HSE06 gives aluminum substituting for silicon in zircon-type HfSiO4 (remark: further charges may be stable) a (1-/0) defect level above the top of the valence band of 0.66 eV and a (1-/0) defect level below the bottom of the conduction band of 6.57 eV.